First-principles data

Q: What does r²SCAN+rVV10 give for AgAsCs2I6 (No. 164)?
A: The formation energy is -0.9 eV/atom.

Task: estimate the PBE result for AuNdSn (No. 186).
Answer: formation energy -0.8 eV/atom

Q: What does r²SCAN+U give for AcFeO2 (No. 166)?
A: The net magnetic moment is 0.0 μB/atom.

Q: What does r²SCAN+rVV10 give for matlockite-type barium fluorobromide (No. 129)?
A: The formation energy is -3.5 eV/atom.

Task: estimate the r²SCAN linear response, mean field result for Ni2O6RuSc (No. 146) (transition: Curie).
Answer: mean-field Curie temperature by linear response 626 K

Q: What does r2SCAN give for B6Mg2Nb (No. 191) (spin polarization neglected)?
A: The density is 4.03 g/cm³, the cohesive energy is 5.63 eV/atom and the states at Fermi level is 0.20 per eV per atom.

Q: What does r2SCAN give for Li3AlF6 (C2/m)?
A: The formation energy is -3.4 eV/atom.
As measured, Li3AlF6 (rhomb) has a formation enthalpy of -3376.5 kJ/mol (298 K).

Q: What does PBE give for HTeY (No. 187)?
A: The density is 6.15 g/cm³, the energy above competing phases is -89 meV/atom and the cohesive energy is 4.12 eV/atom.

Q: What does r²SCAN+rVV10 give for Ca2Sc2CAs2 (I4/mmm)?
A: The formation energy is -1.3 eV/atom.

Q: What does r2SCAN give for ordered In0.75Ga0.25S (No. 11)?
A: The formation energy is -0.7 eV/atom.

Task: estimate the r²SCAN+D4 result for AlO3Sb (No. 148).
Answer: net magnetic moment 0.0 μB/atom

Task: estimate the HSE06 result for HSe2Y (No. 11).
Answer: computed least direct gap 2.62 eV